Computed values

## Ti<sub>5</sub>Se<sub>4</sub> (space group I4/m, tetragonal)
DFT (PBEsol) results
average DOS within approximately ±0.2 eV of the Fermi level: 0.721 states/eV per atom

## MnPd4Cu4, (110) film, about 11 Å thick (on the ordered crystal's own axes), with Au for the outermost Cu
vdW-DF2 results
average DOS within approximately ±0.2 eV of the Fermi level: 0.418 states/eV per atom
spin polarisation of the electronic states near the Fermi level: 1.72 %
maximum atom-resolved spin moment: 3.634 μ_B

## Rh<sub>5</sub>Ni<sub>4</sub>(001) surface (space group I4/mmm, tetragonal), 3.6 Å film
DFT (PBEsol) results
remark: doubtful
average DOS within approximately ±0.2 eV of the Fermi level: 1.923 states/eV per atom

## Sc<sub>3</sub>ZnAl<sub>3</sub>Ge<sub>2</sub>(10-10) surface (space group P-62m, hexagonal), 5.9 Å film
DFT (PBEsol) results
average DOS within approximately ±0.2 eV of the Fermi level: 0.404 states/eV per atom

## Ba<sub>2</sub>In<sub>3</sub>Bi<sub>2</sub>, thin film exposing the (100) face, about 12 Å thick (on the ordered crystal's own axes), with As for the outermost Bi
DFT (r2SCAN) results
remark: doubtful
average DOS within approximately ±0.2 eV of the Fermi level: 0.365 states/eV per atom

## Ti2TaAl3 (space group Cmmm)
DFT-LDA results
average DOS within approximately ±0.2 eV of the Fermi level: 0.690 states/eV per atom

## RbAgInCl<sub>6</sub>(100) surface (space group C2, monoclinic), 10.4 Å film
r2SCAN+D3(BJ)-ATM results
average DOS within approximately ±0.2 eV of the Fermi level: 0.529 states/eV per atom

## Zr6PdSe2, (10-10) film, about 13 Å thick (on the ordered crystal's own axes), with Ti for the outermost Zr
DFT (PBEsol) results
average DOS within approximately ±0.2 eV of the Fermi level: 0.868 states/eV per atom
spin polarisation of the electronic states near the Fermi level: 22.04 %
maximum atom-resolved spin moment: 0.852 μ_B

## Sc<sub>3</sub>GaO (space group P6<sub>3</sub>/mmc, hexagonal)
HSEsol results
average DOS within approximately ±0.2 eV of the Fermi level: 0.802 states/eV per atom

## TaVRuAl(110) surface (space group F-43m, cubic), 6.6 Å film
DFT (r2SCAN) results
average DOS within approximately ±0.2 eV of the Fermi level: 0.767 states/eV per atom
spin polarisation of the electronic states near the Fermi level: 10.44 %
maximum atom-resolved spin moment: 2.305 μ_B

## VPd(110) surface (space group P4/mmm, tetragonal), 7.5 Å film
DFT (r2SCAN) results
average DOS within approximately ±0.2 eV of the Fermi level: 0.979 states/eV per atom
spin polarisation of the electronic states near the Fermi level: 31.78 %
maximum atom-resolved spin moment: 2.419 μ_B

## Ca4Ga2Al (space group R-3m), (10-11) surface, 4.4 Å film
DFT (PBEsol) results
average DOS within approximately ±0.2 eV of the Fermi level: 1.192 states/eV per atom

## Mg<sub>2</sub>NiSi(11-20) surface (space group P6<sub>3</sub>/mmc, hexagonal), 10.2 Å film
DFT-LDA results
remark: doubtful
average DOS within approximately ±0.2 eV of the Fermi level: 0.289 states/eV per atom

## TiMnRh<sub>2</sub>(110) surface (space group P4/mmm, tetragonal), 4.3 Å film
DFT (r2SCAN) results
remark: doubtful
average DOS within approximately ±0.2 eV of the Fermi level: 0.678 states/eV per atom
spin polarisation of the electronic states near the Fermi level: 3.50 %

## TaSn2 (space group P6422), (0001) surface, 12.3 Å film
DFT (r2SCAN) results
average DOS within approximately ±0.2 eV of the Fermi level: 0.813 states/eV per atom

## TiV (space group P4/nmm)
DFT (PBEsol) results
average DOS within approximately ±0.2 eV of the Fermi level: 1.589 states/eV per atom
mean Fermi speed: 2.952 10⁵ m/s
G<sub>Hill</sub>: 35.19 GPa
Young's modulus E in the Hill approximation: 97.54 GPa
C11: 236.3 GPa
C12: 92.27 GPa